PdIr2Y4 (space group C2/m, No. 12) | HISS | atomic volume: 23 A^3/atom